Calculated properties

Task: estimate the HSE06 (partly with r2SCAN force constants) + T-matrix and Boltzmann transport result for the Ge_In defect in rhombohedral zinc indium gallium oxide (ZnInGaO4) (R3m) (ordered cell, q = +1, no phonon-electron scattering, n_def = 1e20 cm⁻³, isotropic average) (remark: the same calculation in r2SCAN missed its lab check on dopants that give free carriers; the defect's scattering is probably a little low; the real, disordered material conducts heat much less well; probably a little high, from the phonon mesh).
Answer: suppression of the phonon thermal conductivity at 300 K 7.6 % and 300 K thermal resistivity rise due to defects 3.2 m K/kW

Q: What does rev-vdW-DF2 give for the reaction AlH(CH3)2* → Al(CH3)2* + H* on Al/Ni-terminated NiAl(110) precovered with 12.8 Al per nm² (0.94 nm² cell) (remark: the surface itself rearranges)?
A: The stretched Al-H bond length in the TS geometry (bond breaking) is 2.89 Å, the magnitude of the TS imaginary frequency with the slab atoms held fixed is 29 cm^-1, the net adsorbate charge at the transition state from Bader analysis is -0.43 e and the ZPVE correction to the forward barrier height is -0.05 eV.

Q: What does LAK on r2SCAN geometries give for an O atom (neighbours Zn at 1.88 Å (which has 4 O), Zn at 1.94 Å (4 O), Zn at 2.00 Å (4 O), In at 2.20 Å (6 O); 2.39 Å from the defect) at interstitial H (charge 0; as H on metal; nearest metals Zn at 1.7 Å, In at 2.3 Å, In at 2.5 Å, In at 3.1 Å and Zn at 3.2 Å) in amorphous mixed oxide of indium, gallium and zinc in the atomic proportions 5:1:6 (remark: a learned potential made the glass; the structure isn't a minimum in HSE06; this form is never the stable one in HSE06)?
A: The integrated s spin density within the atom's PAW sphere is 0.004 electrons and the n_p↑ − n_p↓ within the atomic PAW sphere is 0.095 electrons.

Task: estimate the transition-state theory on HSE06-D3(BJ)//r2SCAN+rVV10 with a ωB97M-V cluster correction result for the reaction SiHCl3(g) → SiHCl2* + Cl* (dissociative adsorption) at the two atoms of one dimer (bare Si and bare Si) on otherwise hydrogen-terminated Si(001) 2x1 surface (surface cell area 2.36 nm²) (remark: r2SCAN+rVV10 missed its lab check on barriers).
Answer: log10(rate/s⁻¹) per free site from the gas at 1 Torr, 400 °C 2.7, log10(rate/s⁻¹) per free site from the gas at 1 Torr, 600 °C 2.4, log10(rate/s⁻¹) per free site from the gas at 1 Torr, 800 °C 2.3, log10(rate/s⁻¹) per free site from the gas at 1 Torr, 1000 °C 2.2, base-10 logarithm of the rate constant (s⁻¹) at 400 °C, with the adsorbed state as the initial state 10.3 and base-10 logarithm of the rate constant (s⁻¹) at 600 °C, with the adsorbed state as the initial state 10.6

Q: What does rev-vdW-DF2 give for C2(ads) → 2 C(ads) on Ru(10-15)?
A: The breaking C–C bond length in the transition state is 2.25 Å, the magnitude of the TS imaginary frequency with the slab atoms held fixed is 275 cm^-1, the net adsorbate charge at the transition state from Bader analysis is -1.03 e and the ZPVE correction to the forward barrier height is -0.04 eV.

Task: estimate the LAK on r2SCAN geometries result for a Ga atom (bonded to 4 O and 1 H; to 5 O without the defect; 2.06 Å from the defect) at interstitial H (charge -1; as H on metal; nearest metals Zn at 1.5 Å, Ga at 2.1 Å, In at 3.3 Å, Zn at 3.4 Å and Ga at 3.5 Å) in amorphous mixed oxide of indium, gallium and zinc in the atomic proportions 1:2:1 (remark: such values missed their lab check; a learned potential made the glass; usually not the lowest form at this charge; includes a lasting rearrangement of the glass).
Answer: gallium-71 quadrupolar coupling C_Q -10.8 MHz

Task: estimate the ωB97M-V/SMD//B3LYP-D4 with no outer waters result for [WF6(OH)]− in water (capped octahedral, singlet).
Answer: IAO charge on W 2.49 e, average F ligand charge (IAO) -0.53 e, sum of IAO atomic charges over the OH ligand -0.28 e and intrinsic atomic orbital (IAO) charge of the most positive hydrogen 0.431 e

Q: What does transition-state theory on r2SCAN+rVV10 give for the reaction O-H* + HfCp(NMe2)3 → O-Hf(C5H5)(NMe2)2* + HNMe2 (HfCp(NMe2)3 = (cyclopentadienyl)tris(dimethylamido)hafnium) on amorphous MoO3 with 4.1 OH/nm² (model of the native oxide on Mo) (1.46 nm² surface unit cell, gas-phase pressure of 10 Pa) (remark: not checked against measurements; an upper limit; one patch of a glass that a learned potential made)?
A: The −k_B d ln k_des/d(1/T) of the gaseous product at 250 °C is 0.64 eV, the log10 of the attempt frequency for desorption of the volatile product in s⁻¹ at 250 °C is 18.1 and the log10 of the desorption rate constant of the gaseous product in s⁻¹ at 250 °C is 11.9.

Task: estimate the HSE06 on r2SCAN geometries result for an O atom (of a hydroxyl; neighbours Zn at 2.05 Å (which has 4 O), In at 2.11 Å (4 O); H at 0.977 Å; 0.98 Å from the defect) at an O vacancy holding two H (charge +2; as one H on metal and a hydroxyl; the missing O was bonded to 4 In; nearest metals In at 1.9 Å, In at 2.2 Å, In at 2.3 Å, In at 2.3 Å and Zn at 3.5 Å) in non-crystalline In-Zn oxide of metal composition In:Zn = 1:1 (remark: such values missed their lab check; a learned potential made the glass; the sign means little, as η is near 1).
Answer: ¹⁷O QCC (C_Q) -5.85 MHz and η (EFG) 0.97

Task: estimate the r2SCAN+rVV10//rev-vdW-DF2 result for the reaction chain-C6* → 2 CCC* on Si-terminated NiSi2(111) (chain-C6: a chain of bare carbon atoms) (remark: not checked against measurements; the surface itself rearranges).
Answer: energy change of the surface reaction, each species adsorbed on its own 1.22 eV

Q: What does r2SCAN+rVV10//rev-vdW-DF2 give for SiH2SiH2(ads) on CoSi(100) with Co/Si termination (remark: the same calculation in rev-vdW-DF2 missed its lab check; the slab's lower magnetic state isn't used)?
A: The ΔE_form (ref. SiH4(g) and H2(g)) is -2.50 eV.

Task: estimate the transition-state theory on RPBE//r2SCAN+rVV10 result for the etch step (*O)SiF3 + PF3(g) → *OPF2 + SiF4(g) (PF3 breaking the last Si-O back bond; once the site has reacted with 2 HF) on OH-functionalized amorphous SiO2 at 4.1 OH/nm² (Si site with initial Si-F bond lengths of 1.56, 1.57 and 1.57 Å and Si-O of 1.60 Å, cleavage of the 1.60 Å bond, 1.45 nm² surface cell) (remark: r2SCAN+rVV10 missed its lab check on barriers; a higher saddle may lie on the way; one patch of a glass that a learned potential made; one site of one small amorphous model; the surface is metastable, as it has a lower form).
Answer: log10(r/s⁻¹) for barrier crossing per vacant site from the gas at 1 Torr and 25 °C -35.3, log10(r/s⁻¹) for barrier crossing per vacant site from the gas at 1 Torr and 250 °C -19.9 and log10(r/s⁻¹) for barrier crossing per vacant site from the gas at 1 Torr and 600 °C -11.5

Q: What does PBEsol on r2SCAN+rVV10 geometries give for Sc dopant on the Ga sublattice at the (10-10)-plane 180° domain wall in wurtzite GaN (inversion domain boundary of zigzag IDB* type, charge state 0, wall area per defect 99 Å², wall advancing as a flat plane) (remark: not checked against measurements)?
A: The energy barrier for the domain wall to step through the defect in the easier direction is 3.104 eV, the activation energy for the domain wall to step through the defect (harder direction) is 3.229 eV, the largest overall uphill energy for the domain wall to get past the defect, easier of the two directions is 3.425 eV, the maximum cumulative energy rise as the domain wall passes the defect, harder direction is 3.436 eV and the DW migration barrier, defect-free, same wall area is 3.305 eV.

Task: estimate the r²SCAN result for the intrinsic-type stacking fault on the (111) plane of cubic indium phosphide (InP) (F-43m) (electron concentration 2×10²⁰ cm⁻³).
Answer: normal displacement across the fault (positive for expansion) 0.01 Å

Task: estimate the CCSD(T)//PBE0-D3(BJ) result for the gas-phase reaction [Zn(SiH3)2]2 → 2 Zn(SiH3)2 (remark: not checked against measurements).
Answer: dissociation enthalpy at 298 K 37.0 kJ/mol

Q: What does HSE give for vanadium substituting for B in hexagonal BN (remark: this method missed its lab check on levels)?
A: The 0–0 transition energy for electron capture starting from charge state +1 is 3.49 eV, the d_FC (electron capture, initial charge state +1) is 0.45 eV, the ⟨ħω⟩ (e⁻ capture, initial q = +1) is 140 meV, the lower bound on the HR factor for electron capture at charge +1 is 3.2, the classical ΔE_b for nonradiative electron capture at charge +1 is 5.15 eV and the peak emission energy E_em for electron capture at charge +1 (if radiative) is 3.04 eV.

Task: estimate the scalar-relativistic r2SCAN result for the Ar + Hf system (two neutral atoms in free space) (lowest electronic state found, relative to the separated-atom limit) (remark: not checked against measurements; lacks spin-orbit coupling, which matters here).
Answer: interaction energy at a separation of 1.6 Å 13.92 eV, interaction energy at a separation of 1.8 Å 6.521 eV, interaction energy at a separation of 2 Å 3.075 eV, interaction energy at a separation of 2.2 Å 1.513 eV, interaction energy at a separation of 2.4 Å 0.813 eV and interaction energy at a separation of 2.6 Å 0.461 eV

Q: What does a collision-limit estimate on ωB97M(2)//PBE0-D3(BJ) give for the gas-phase reaction Zr(MeCp)(NMe2)3 → Zr(MeCp)(NMe2)2 + NMe2 (remark: not checked against measurements)?
A: The log10 of the upper limit to the high-pressure-limit rate constant (s⁻¹) at 200 °C is -18.8, the log10 of the upper limit to the high-pressure-limit rate constant (s⁻¹) at 300 °C is -12.1 and the log10 of the upper limit to the high-pressure-limit rate constant (s⁻¹) at 400 °C is -7.3.

Q: What does r²SCAN give for an O atom (bonded to 1 In, 1 Ga and 2 Zn at 1.87 to 2.54 Å) in amorphous In-Ga-Zn oxide (In:Ga:Zn = 1:3:2) (defect-free, quenched sample 4) (remark: such values missed their lab check; a learned potential made the glass)?
A: The ¹⁷O QCC (C_Q) is -3.99 MHz and the η (EFG) is 0.41.

Q: What does PBE0-D3(BJ)//ωB97X-D3(BJ) give for the gas-phase reaction Si(CH3)3(OCH3) + Si(O)(OSiH3)3 → Si(CH2)(CH3)2(OCH3) + Si(OH)(OSiH3)3 (second reactant: a molecular model of a non-bridging oxygen, which is an Si-O radical; surface modeled: silica) (remark: not checked against measurements)?
A: The enthalpy of the doublet transition state relative to the separated reactants at 298 K is -34.8 kJ/mol.

Task: estimate the rev-vdW-DF2//r2SCAN+rVV10 result for the etch step *RhCl2 + *Cl → RhCl3(g) (the Rh is an adatom, and takes Cl from the terrace) on Rh(111) with a terrace Cl coverage of 1.0 nm⁻² (surface unit cell of 0.99 nm²) (remark: not checked against measurements; a higher saddle may lie on the way; its electronic state is in doubt; r2SCAN+rVV10's magnetism here may be an artefact).
Answer: E_act 0.37 eV and E_a,rev (from the adsorbed products) 0.06 eV

Task: estimate the r²SCAN result for a suspended (110)-oriented film, 1.88 nm in thickness, of cubic intermetallic Al3Sc (Pm-3m) (13-layer slab, Al-terminated on both sides) (remark: not checked against measurements).
Answer: excess energy with respect to bulk at 0 K with metallic aluminum as the reference for surplus atoms 0.154 eV per atom and excess energy normalised by nominal surface area (T = 0 K, extra atoms referred to aluminum metal) 1.36 J m-2

Task: estimate the transition-state theory on rev-vdW-DF2//r2SCAN+rVV10 result for the reaction MoO2Cl2 → MoO2Cl* + Cl* at a full inhibitor layer of acetic acid (bound by AcOH → C2H3O2* + ½ H2; 6.8 per nm²), less one molecule per cell, on pristine Co(0001) (1.47 nm² surface unit cell, gas-phase pressure of 10 Pa) (remark: not checked against measurements; the inhibitors move aside, over an unknown barrier; with estimated vibrations).
Answer: Arrhenius activation energy of the reaction from the adsorbed state at 400 °C 0.22 eV, log10 of the surface reaction rate constant relative to the adsorbed state, k in s⁻¹, T = 400 °C 11.6, log10 of the reverse rate constant in s⁻¹ at 400 °C 10.9 and log10 of the forward rate per site in s⁻¹ at 400 °C, ignoring the reverse reaction 4.2

Task: estimate the r2SCAN+rVV10 result for AlN (wurtzite), Ga content 4.17% and Lu content 4.17% of cation sites (stress-free, Al44Ga2Lu2N48 SQS supercell, one configuration, monodomain) (remark: not checked against measurements).
Answer: stiffness coefficient C11 384 GPa, stiffness coefficient C12 141 GPa, stiffness coefficient C13 112 GPa, stiffness coefficient C33 360 GPa and stiffness coefficient C44 115 GPa